Calculated properties

We ran LDA+U on Sr3HfMn2O9 in P4mm (-2.25% biaxial strain in the (001) plane) and found that its DOS within ~0.4 eV of E<sub>F</sub> is 0.250 states/eV per atom and its largest atomic spin magnetic moment is 3.009 Bohr magnetons.

We ran PBE on silicon in #12 (under an applied pressure of 10 GPa) and found that its DOS within ~0.4 eV of E<sub>F</sub> is 0.357 states/eV per atom and its enthalpy relative to the Pm-3m phase is -21.06 meV atom⁻¹.

We ran vdW-DF-cx on Ti4S2Se3Te3 in P3m1 and found that its DOS within ~0.4 eV of E<sub>F</sub> is 0.412 states/eV per atom.

We ran PBE+D3(BJ) on CuZnAsCl in Cm (remark: doubtful) and found that its DOS within ~0.4 eV of E<sub>F</sub> is 0.229 states/eV per atom.

When NbTiCrN<sub>3</sub> in #156 is calculated with PBE (remark: doubtful), the DOS within ~0.4 eV of E<sub>F</sub> is 0.819 states/eV per atom.

When In<sub>2</sub>Pd<sub>8</sub>Se in #123 is calculated with PBE, the DOS within ~0.4 eV of E<sub>F</sub> is 0.347 states/eV per atom.

When NiIn4 in Ccce (+1% biaxial strain in the (001) plane) is calculated with PBE, the DOS within ~0.4 eV of E<sub>F</sub> is 0.494 states/eV per atom.

When WHfC<sub>2</sub> in #227 is calculated with PW91, the DOS within ~0.4 eV of E<sub>F</sub> is 0.334 states/eV per atom.

When Ba8Sb2AsP in Amm2 is calculated with rSCAN, the DOS within ~0.4 eV of E<sub>F</sub> is 0.539 states/eV per atom.

We ran PBE on LiNbSO in P2221 and found that its DOS within ~0.4 eV of E<sub>F</sub> is 0.441 states/eV per atom and its energy per atom referenced to the Pmm2 atomic arrangement is 65.75 meV atom⁻¹.

When VNaPO<sub>5</sub> in #15 (collinear AFM, moments changing sign from one (001) plane to the next) is calculated with AM05, the DOS within ~0.4 eV of E<sub>F</sub> is 0.346 states/eV per atom, the largest atomic spin magnetic moment is 0.689 Bohr magnetons and the relative energy vs. FM start is 103.1 meV per V atom.

When ScB<sub>7</sub>N<sub>8</sub> in #44 is calculated with optB88-vdW (remark: doubtful), the DOS within ~0.4 eV of E<sub>F</sub> is 0.086 states/eV per atom.

We ran r2SCAN on NbWV2O8 in Cmm2 (no spin) and found that its DOS within ~0.4 eV of E<sub>F</sub> is 0.510 states/eV per atom.

We ran LAK on In4Al2N3As3 in P3m1 and found that its DOS within ~0.4 eV of E<sub>F</sub> is 0.090 states/eV per atom.

When ordered Ta<sub>0.25</sub>Nb<sub>0.75</sub>Co<sub>2</sub> in #115 (biaxial ε<sub>∥</sub> = -3%, (001) plane) is calculated with PBE, the DOS within ~0.4 eV of E<sub>F</sub> is 1.382 states/eV per atom, the energy relative to the unstrained structure is 27.87 meV atom⁻¹ and the direction-averaged in-plane stress σ<sub>ip</sub> (positive for tension) is -12.69 GPa.

We ran r2SCAN on IrCuBaAs<sub>2</sub> in #119 and found that its DOS within ~0.4 eV of E<sub>F</sub> is 0.621 states/eV per atom.